HSE predicts that CoFeLa$_2$O$_8$Sr$_2$ (No. 38) has a max. atomic moment of 3.91 μ_B, a magnetic polarization J of 0.00 T and a magnetic energy difference ΔE = E$_{other}$ − E$_{FM}$ (lowest-energy other order) of -11 meV per magnetic atom.

r2SCANh predicts that AgCd$_7$Mg$_{23}$O$_{32}$Tl (No. 8) has a calculated band gap with SOC of 2.03 eV, a calculated density of 4.37 g/cm^3 and an energy above the convex hull of competing phases of 120 meV atom⁻¹.